First-principles data

AgBS<sub>4</sub>O<sub>14</sub> in P2<sub>1</sub>/c by r²SCAN shifted to the HSE06 gap => refractive index at long wavelengths 1.56, electronic permittivity 2.42, refractive index at 589 nm 1.57, birefringence at long wavelengths 0.020, birefringence at 589 nm 0.021, Abbe number 73
MnCd<sub>2</sub>Tl<sub>3</sub>F<sub>9</sub> in P-3m1 by r²SCAN+U => volume 16.5 Å³/atom
Mn2Ti3Sn(PO4)6 in R3 by r²SCAN+U => energy above hull 18 meV/atom, density 3.43 g/cm³, formation energy with spin-orbit coupling -2.640 eV/atom
NpPr<sub>3</sub>Cs<sub>3</sub>S<sub>8</sub> in R-3m by r²SCAN+rVV10 => nearest neighbours (Np–S) 2.72 Å, nearest neighbours (Pr–S) 2.86 Å, nearest neighbours (Cs–S) 3.50 Å
Al<sub>8</sub>NbSc<sub>3</sub> in R3m by r²SCAN => mean interband ε2 from 800 to 2500 nm 40
Ga<sub>6</sub>MnLa in P4/mmm by r²SCAN => electrons per atom (filled shells, Ga 4s) 1.1, band centre from the Fermi level (filled shells, Ga 4s) -6.70 eV, electrons per atom (filled shells, Ga 4p) 2.1, band centre from the Fermi level (filled shells, Ga 4p) -3.58 eV
ZnAg<sub>2</sub>Zr in P4mm by r²SCAN => mean Bader basin volume (Zr) 16.6 Å³, mean Bader basin volume (Ag) 19.2 Å³, mean Bader basin volume (Zn) 16.1 Å³
GaOF in Fddd by r²SCAN => hole mass (along b) 0.76 m_e, hole mass (along a) 0.77 m_e, hole mass (along c) 5.7 m_e
C22H28MnN6O10S2 in P-1 by r²SCAN+rVV10 => site moments (Mn) 4.26 μB
CeLaK<sub>2</sub>Te<sub>4</sub> in P2/m by HSE06 => calculated band gap 2.21 eV
Al<sub>2</sub>MgCa<sub>2</sub> in Immm by r²SCAN => electrons per atom (filled shells, Al 3p) 3.1, band centre from the Fermi level (filled shells, Al 3p) -1.89 eV
γ-UNa<sub>2</sub>F<sub>6</sub> by r²SCAN+U => electrons per atom (filled shells, U 6d) 1.1, band centre from the valence band top (filled shells, U 6d) -5.75 eV, electrons per atom (filled shells, U 5f) 2.6, band centre from the valence band top (filled shells, U 5f) -1.11 eV, electrons per atom (filled shells, F 2p) 5.5, band centre from the valence band top (filled shells, F 2p) -4.66 eV
FeP2TeO8 in P-1 by r²SCAN+U => formation energy -1.99 eV/atom
MoVNbTi in F-43m by r²SCAN => absorption of a small sphere in water (400 to 700 nm) 11 μm²/μm³, absorption of a small sphere in water (700 to 1350 nm) 4.2 μm²/μm³
Ir<sub>2</sub>Ba<sub>2</sub>Si<sub>2</sub>B in C2/m by r²SCAN => electrons per atom (filled shells, B 2p) 2.5, band centre from the Fermi level (filled shells, B 2p) -3.45 eV
K4Sc3US8 in R-3m by r²SCAN => field gradient Vzz (Sc) 0.92 ×10²¹ V/m², field gradient's asymmetry (Sc) 0.65, quadrupole coupling size (Sc) 4.88 MHz, highest NQR line (Sc) 0.999 MHz
Sc<sub>4</sub>GeSiN<sub>2</sub> in P-6m2 by r²SCAN => states at the Fermi level per eV per atom of its element (Sc 3d) 0.41, states at the Fermi level per eV per atom of its element (Ge 4s) 0.011, states at the Fermi level per eV per atom of its element (Ge 4p) 0.17, states at the Fermi level per eV per atom of its element (Si 3p) 0.17, states at the Fermi level per eV per atom of its element (N 2p) 0.015
NpTl<sub>4</sub>Se<sub>4</sub> in C2/m by r²SCAN+rVV10 => mean Bader basin volume (Tl) 31.2 Å³, mean Bader basin volume (Np) 20.6 Å³, mean Bader basin volume (Se) 31.6 Å³
VFeO<sub>4</sub>-II by r²SCAN+U => net magnetic moment 0.00 μB/atom
Cu<sub>2</sub>Hf in P6/mmm by r²SCAN => formation energy -0.14 eV/atom
InPd<sub>2</sub>Ti<sub>2</sub>Sb in I-42d by r²SCAN + SOC => valence split off energy 0.090 eV, valence spin splitting 0.00 meV, conduction spin splitting 8 meV, conduction spin splitting coefficient α 0.19 eV Å
Cu<sub>3</sub>Pd<sub>2</sub>Ti<sub>2</sub> in C2/m by r²SCAN => quadrupole coupling size (Pd) 54.7 MHz, highest NQR line (Pd) 14.6 MHz
Zn<sub>6</sub>VO<sub>16</sub>P<sub>3</sub> in P1 by r²SCAN => mean Bader charge (Zn) 1.41 e, mean Bader charge (V) 2.28 e, mean Bader charge (P) 3.88 e, mean Bader charge (O) -1.40 e
CuV<sub>2</sub>P<sub>4</sub>O<sub>14</sub> in P2<sub>1</sub>/c by r²SCAN+U => net magnetic moment 0.14 μB/atom